First-principles data

| formula | space group | theory | result |
|---|---|---|---|
| Mg(NO₃)₂·2H₂O | P2₁/c | r2SCAN and r2SCAN+rVV10 | electronic part of the relative permittivity (εel) 2.36; lattice contribution to the static dielectric constant 2.50; index of refraction (n) 1.53; n_max − n_min 0.163; below-gap reflectance 0.045; electronic polarisability 10.5 Å³ per formula unit |
| GeMn₂O₆Zn | R3 | r2SCAN+U | average Zn vibrational frequency ωav 165 cm-1; average Mn vibrational frequency ωav 276 cm-1; average Ge vibrational frequency ωav 273 cm-1; average O vibrational frequency ωav 460 cm-1 |
| GaI₃ | P2₁/c | r2SCAN+rVV10 | lattice vibrational free energy at 50 K 15 meV per atom; lattice vibrational free energy at 100 K 5 meV per atom; lattice vibrational free energy at 200 K -31 meV per atom; lattice vibrational free energy at 298 K -79 meV per atom; lattice vibrational free energy at 600 K -269 meV per atom; lattice vibrational free energy at 1000 K -581 meV per atom |
| Al₄BaO₁₂Sb₂ | I4/m | r2SCAN | centre of the most intense infrared absorption band 512 cm-1; IR intensity of the most intense mode 4060 km/mol; total IR intensity 13989 km/mol; highest longitudinal-optic (LO) polar mode frequency 844 cm-1 |